We ran GFN1-xTB (tight binding) on orthorhombic NiSi (Pnma, orthorhombic) (+1% biaxial strain in the (001) plane) (remark: doubtful: it relaxed to a cell whose proportions differ from the given one's by over 8%) and found that its strain energy Es is 0.752 meV/atom and its mean in-plane normal stress in the tension-positive convention is 1.161 GPa.
When γ-TiH (P42/mmc, tetragonal) (at 7.5 GPa) is calculated with PBEsol, the electronic density of states near the Fermi level (within about 0.2 eV) is 0.543 states/eV per atom and the average vF is 2.688 10⁵ m/s.